First-principles data

At the r2SCAN+rVV10 level, a 3-atom ruthenium cluster on the α-cristobalite SiO2(101) surface functionalized with 4.9 NH2 groups per nm² (lowest flat-lying form) (remark: the surface is metastable, as it has a lower form) shows a nearest-neighbor distance to a surface N atom of 2.08 angstrom, a sum of the Bader charges of the cluster atoms of 0.23 e, a total Hirshfeld spin moment of the cluster of 0.0 μB and an adhesion energy relative to the free cluster frozen in its supported geometry (positive = bound) of 3.30 eV.

At the HSE06 on r2SCAN geometries level, a Zn atom (bonded to 5 O at 2.01 to 2.19 Å) in a-InGaZnO (In:Ga:Zn = 1:3:6) (defect-free, quenched sample 5) (remark: such values missed their lab check; a learned potential made the glass) shows an electric quadrupole interaction constant C_Q(⁶⁷Zn) of 12.9 MHz.

According to hybrid DFT (HSE06), nitrogen incorporated on the oxygen sublattice (NO) in ZnO (charge +1, 2 unpaired electrons) (remark: from a small supercell, whose images affect the defect strongly) has an interatomic separation r(N-Zn) for the 2 Zn atoms closest to N of 2.02 angstrom, a k_stretch(N–Zn) for the 2 nearest Zn atoms of 3.3 eV/Å², a separation between nitrogen and its 3rd closest neighbouring zinc atom of 2.11 angstrom, a N–Zn stretching force constant for the 3rd nearest Zn atom of 1.1 eV/Å², a d(N–Zn) for the 4th nearest Zn atom of 2.35 angstrom and a bond-stretching force constant k between N and its 4th closest Zn atom of -0.8 eV/Å².

At the collision-limit rate theory on ωB97M-V//ωB97X-D3(BJ) level, the ligand-exchange pathway from SnCl2 + In(CH3)3 to Sn(CH3)Cl + In(CH3)2Cl in the gas phase (remark: not checked against measurements; no saddle was found, and the real rate may be far lower) shows an upper bound on log10(reaction probability per collision) at 100 °C (high-pressure limit) of -0.1, an upper bound on log10(reaction probability per collision) at 200 °C (high-pressure limit) of -0.1, an upper bound on log10(reaction probability per collision) at 300 °C (high-pressure limit) of -0.1 and an upper bound on log10(reaction probability per collision) at 400 °C (high-pressure limit) of -0.1.

According to r2SCAN+rVV10//rev-vdW-DF2, Co(CH2CHCH2)(CO)3* → Co(CH2CHCH2)(CO)2* + CO* over CoSi(100) terminated by Co and Si, N(CH3)2 precoverage 2.6 nm⁻² (1.56 nm² cell) (remark: the same calculation in rev-vdW-DF2 missed its lab check on clean surfaces' barriers; the slab's lower magnetic state isn't used) has an energy of the activated complex relative to the reactant in the gas phase of -1.64 eV.

At the rev-vdW-DF2 level, cyclo[CH(SiH)CHCHCHCH]/C54-TiSi2(131), Si/Ti termination, axes a < b < c (remark: some starts fell apart, so it may be short-lived) shows an adsorbate net charge from Bader charge analysis of -0.41 e, a work-function difference between the surface with and without the adsorbate, one adsorbate per 1.11 nm² of -0.29 eV and a wavenumber of the stiffest harmonic adsorbate mode of 3137 1/cm.

According to hybrid DFT (HSE06), Cu_Ga defect near the interface between amorphous Al2O3 and the amorphous InGa3Zn2O8 beneath it (0.4 Å into the amorphous InGa3Zn2O8 from interface 1, at a site bonded to 4 O) (remark: one site in one model; includes a wider rearrangement of the stack; involves a charge at which the stack's own anions bond to each other; not converged with the cell's size; an unsure charge correction; a broken-symmetry spin state; its depth differs with its charge; includes rebonding) has a 1D configuration coordinate offset ΔQ, charge states +4/-1 of 32.6 amu^½ Å.

At the DFT (r2SCAN) level, interstitial Ta in monoclinic HfO2 [P21/c] (charge +3) (remark: such values missed their lab check; the ground state's spin is unsure) shows an initial-state O 1s core-level binding energy shift relative to the pristine crystal for an atom 2.4 Å from the defect center of 1.11 eV, an O 1s binding energy shift from the defect-free crystal in the initial-state approximation, for one atom 3.3 Å from the defect centre (lower value of 2 site types at this distance) of 0.48 eV, an initial-state ΔE_B(O 1s) w.r.t. perfect crystal (one atom at r = 3.3 Å from defect center, higher-valued of 2 site types at this r) of 0.61 eV and an initial-state O 1s core-level binding energy shift relative to the pristine crystal for an atom 4.7 Å from the defect center of 0.80 eV.

At the r2SCAN-D4//ωB97X-D3(BJ) level, the reactant complex of the gas-phase abstraction Rh(C2H4)2(acac) + Br → Rh(CH3C(O)CHC(CH2)O)(C2H4)2 + HBr (doublet; acac: acetylacetonate) (remark: not checked against measurements) shows an enthalpy relative to the separated reactants at 298 K of -153.7 kJ/mol.

At the DFT (r2SCAN) level, the nearest metal to an H on metal at an O vacancy holding two H (charge 0) in low-density amorphous InGaZnO4 (4.75 g/cm³) (remark: such values missed their lab check, which had only other elements; a learned potential made the glass; some sites include a lasting rearrangement of the glass) shows a ¹¹⁵In C_Q magnitude (mean of 6 In sites) of 283 MHz, an unsigned quadrupolar coupling C_Q of the ¹¹⁵In nucleus, lowest value among 6 sites where the species is In of 92 MHz, a highest absolute value of C_Q(¹¹⁵In) across 6 sites occupied by indium of 481 MHz and a site-to-site variation in the absolute ¹¹⁵In quadrupole coupling constant C_Q (1σ, 6 indium sites) of 156 MHz.

According to PBE0-D3(BJ)/SMD//B3LYP-D4, the aqueous-phase hydrolysis of the Ge-Se linkage by water in the GeH2(OH)-SeGeH3 cluster representing GeSe (3 further explicit waters, in pure water, direct path with no adduct) (remark: this method missed its lab check) has a reactant-complex free energy at 25 °C, referenced to the free reactants of 9.4 kJ/mol, a ΔG‡ relative to separated reactants (Ge-O forming, Ge-Se breaking, H transfer, 25 °C) of 67.8 kJ/mol and a ΔG_PC relative to isolated reactants (T = 25 °C) of 50.9 kJ/mol.

According to TASK, N at the O site near the SiO2-on-Al0.25Ga0.75N polar-face interfaces (5.5 Å into the amorphous SiO2 from interface 2, the N face, (000-1), of Al0.25Ga0.75N against SiO2, at a site bonded to 2 Si) (remark: one site in one model; not converged with the cell's size; the same calculation in HSE06 missed its lab check) has a Fermi level position above the Al0.25Ga0.75N VBM where the stable charge state changes between +2 and +1 of 0.85 eV.

At the r2SCAN+rVV10 level, the ligand transfer F* + Al(CH3)3 → CH3* + AlF(CH3)2, which hands CH3 to the added Zn atom (originally bonded to 5 F) on ZnF2(110) + 1 ZnF2 unit (1.65 nm² cell) (remark: not checked against measurements; a surface atom is also pulled from its site) shows an overall reaction energy, separated reactants to separated products of -0.75 eV, an energy change from the separated reactants to the products as adsorbed, desorption not included of -2.98 eV and a ΔE_des of the gaseous product of 2.23 eV.

At the rev-vdW-DF2//r2SCAN+rVV10 level, ZnEt2 adsorbed on fluorinated α-Al2O3(0001), with 5.1 terminal F and 5.1 bridging F per nm² (coverage 0.73 per nm², intact) (remark: not checked against measurements; at best metastable, as a reacted form is lower in r2SCAN+rVV10; a bond of the surface opens) shows an adsorption energy (negative if bound) of -0.52 eV.

According to PBEsol ΔSCF on r2SCAN+rVV10 geometries, a Cl atom (bonded to In of the surface) of reacted HCl (split into Cl (on In) and H (on O)) on fluorinated bixbyite In2O3(111) slab with 3.4 bridge-site F atoms per nm² of surface (coverage 0.56 per nm²) (remark: its lab check passed, but had no case like this; other products may be lower) has a binding energy E_b of the chlorine 2p3/2 level with respect to the vacuum level of the surface without adsorbates (calibrated to one measured line) of 203.94 eV.

According to DFT (PBEsol), a 4-atom In cluster on bare GaAs(110) (unreacted with the surface) (remark: the same calculation in r2SCAN+rVV10 missed its lab check; the flat form isn't level) has an E(heaped or upright) − E(flat-lying) of 0.96 eV.